compound & system & functional & remark & binding energy (positive if bound) relative to a free NH2 radical, charge 0 before and after [eV] \\
\hline
Si dangling bond (backed by two O and one Si) with added NH2 near the interface of SiO2 on Si(001) (model 2) & 0.9 Å into the amorphous SiO2 from interface 1 & HSE06 & one site in one model; a nearby site is lower; a lower state of another sort isn't counted; the site was built around H, so may be tight; a lower structure may be missing; its depth differs with its charge; not checked against measurements & 4.32 \\